Crystal & Space group & Method & Result \\
\hline
NiCo3Nb2 & P6_3/mmc & r2SCAN meta-GGA & magnetic moment 1.07 μB per atom \\
AgMn2O4 & P2/m & r2SCAN+U & volume 13.4 Å³ per atom \\
Mn2CuO4 & Imma & r2SCAN meta-GGA & computed least direct gap 0.48 eV \\
Gd2Si2B3 & Immm & DFT (PBE) & magnetic moment 2.01 μB per atom \\
AlZnLi3S4 & P2_1 & r2SCAN meta-GGA & magnetic moment 0.00 μB per atom \\
PdCoF6 & R-3 & r2SCAN+U fit to orders, Monte Carlo & Curie temperature by the fit to orders 19 K \\
BaSiN2 & I-42d & r2SCAN meta-GGA & magnetic moment 0.00 μB per atom \\
BiSb2Se2 & C2/m & r2SCAN+D4 & density 6.83 g/cm³; energy above competing phases 18 meV/atom \\